{"compound": "α-Al2O3", "system": "N-Si pair (N(O)–Si(Al)), charge +1, spin 1/2, about C1 symmetry, nucleus: Si with 5 O at 1.77 to 1.91 Å and 1 N at 1.80 Å, part of the defect, 1.8 Å from the atom with the most spin", "method": "HSE06", "remark": "the isotropic part lacks core polarization", "isotropic ²⁹Si hyperfine parameter A_iso [MHz]": 34.2, "anisotropic ²⁹Si hyperfine constant b (A∥ = a + 2b) [MHz]": -0.33}
{"compound": "4H-CSi", "system": "S-vacancy pair (S(C)–V(Si)), 4H polytype, charge +1, spin 3/2, on the hexagonal site of Si and the quasi-cubic site of C, about Cs symmetry, nucleus: Si with 4 C at 1.84 to 1.89 Å, 1.84 Å from the atom with the most spin", "method": "DD-PBE0 on HSE06 geometries", "remark": "a state with opposed spins is lower; the ground state is unsure; the isotropic part lacks core polarization", "isotropic ²⁹Si hyperfine parameter A_iso [MHz]": 10.3, "anisotropic ²⁹Si hyperfine constant b (A∥ = a + 2b) [MHz]": 0.23}